A recoiling O atom in InGaZnO4 (layered, Ga/Zn-ordered structure, axes b < a < c, bonded to 1 Ga and 3 In, 182-atom cell at 0 K, kicked along [-1 0.76 0.51], 20° from pointing at a bonded neighbour, on a line that passes 0.8 Å from the In atom 2.1 Å ahead, one trajectory after a recoil of 29.7 eV) was studied in r²SCAN molecular dynamics, where its final PKA distance d_final from its starting site equals 4.2 Å.